DFT results

* amorphous In-Ga-Zn oxide (In:Ga:Zn = 1:3:6), O atom (bonded to 1 In, 2 Ga and 1 Zn; 2.73 Å from the defect) at an O vacancy (charge +2; the missing O was bonded to 1 Ga and 2 Zn; nearest metals Zn at 2.3 Å, Zn at 2.4 Å, Ga at 2.5 Å, Zn at 2.9 Å and Ga at 3.0 Å): r2SCAN (remark: not checked against measurements; a learned potential made the glass; without the cell's charged background, about 0.2 eV higher per unit of positive charge; with the core hole its sign may differ) O 1s BE shift (initial state only) vs. mean O BE of the defect-free film 0.49 eV, O 1s BE shift (initial state only, same atom, defective minus pristine) 0.19 eV
* a-GaZnO (Ga:Zn = 5:1), O atom (bonded to 4 Ga; 2.93 Å from the defect) at an O vacancy holding two H (charge +2; as one H on metal and a hydroxyl; the missing O was bonded to 3 Ga; nearest metals Ga at 1.9 Å, Ga at 2.0 Å, Ga at 2.1 Å, Zn at 3.0 Å and Ga at 3.1 Å): r2SCAN (remark: not checked against measurements; a learned potential made the glass; without the cell's charged background, about 0.2 eV higher per unit of positive charge; with the core hole its sign may differ) O 1s BE shift (initial state only) vs. mean O BE of the defect-free film 0.34 eV, O 1s BE shift (initial state only, same atom, defective minus pristine) 0.01 eV
* amorphous In-Ga-Zn oxide (In:Ga:Zn = 2:3:1), O atom (bonded to 4 Ga; 2.27 Å from the defect) at an O vacancy (charge +2; the missing O was bonded to 1 In and 2 Ga; nearest metals Ga at 2.3 Å, Ga at 2.4 Å, In at 2.6 Å, Zn at 2.8 Å and Ga at 3.1 Å): r2SCAN (remark: not checked against measurements; a learned potential made the glass; includes a lasting rearrangement of the glass; without the cell's charged background, about 0.2 eV higher per unit of positive charge; with the core hole its sign may differ) O 1s BE shift (initial state only) vs. mean O BE of the defect-free film 0.49 eV, O 1s BE shift (initial state only, same atom, defective minus pristine) 0.34 eV
* amorphous In-Ga-Zn oxide (In:Ga:Zn = 2:1:3), O atom (bonded to 1 In and 3 Zn; 3.29 Å from the defect) at interstitial H (charge -1; as H on metal; nearest metals Zn at 1.7 Å, In at 1.9 Å, Zn at 2.9 Å, Zn at 3.4 Å and Ga at 3.5 Å): r2SCAN (remark: not checked against measurements; a learned potential made the glass; usually not the lowest form at this charge; includes a lasting rearrangement of the glass; without the cell's charged background, about 0.2 eV higher per unit of positive charge; with the core hole its sign may differ) O 1s BE shift (initial state only) vs. mean O BE of the defect-free film 0.17 eV, O 1s BE shift (initial state only, same atom, defective minus pristine) -0.12 eV